Within r2SCAN, MoSi2-type Al2Fe in I4/mmm is found to have a mean atomic volume of 13 Å³/atom.
triclinic Na2N2O5 in P1 was studied in r2SCAN (remark: without LO-TO splitting), where its highest Γ-point phonon frequency equals 1428 cm^-1.